Calculated properties

crystal & system & theory & d_min(Rh–Rh) [Å] & Rh-Rh bond length (max) [Å] & surface–adsorbate Rh–C bond length [Å] \\
\hline
bare Rh(111) slab & surface Rh atom (bonded to 9 Rh, and to C of the adsorbate; 0.1 Å above the adsorbate-free surface's top heavy atom) beside intact adsorbed CF3COOH, adsorption density 1.01 nm⁻² & r2SCAN+rVV10 & 2.68 & 2.73 & 2.06 \\